DFT results

crystal; space group; method; longest distance from At to its first shell of neighbours [Å]
AtIBr2; Cmc21; rVV10; 3.054